{"formula": "CrMn2Ru", "sg": "Fm-3m", "case": "fixed CrMn2Ni cell", "xc": "LDA", "remark": "doubtful: a control may not isolate what it is meant to, or may not be quite as described", "N(E) within ~0.2 eV of E_F [states/eV per atom]": 1.815, "average band velocity magnitude at E_F [10⁵ m/s]": 2.989, "largest single-site spin moment (m_max) [μ_B]": 0.000}
{"formula": "V2MoRu", "sg": "Fm-3m", "xc": "PBEsol+SOC", "N(E) within ~0.2 eV of E_F [states/eV per atom]": 0.502}